Calculated properties

formula	case	theory	remark	enthalpy of mixing from the two-dimensional end members MnP2SnS6 and MnP2SnSe6 of the same structure type [meV atom⁻¹]
MnP2SnSe4S2	2D slab	HSE06	doubtful: it includes the strain energy of another functional's geometry	1.167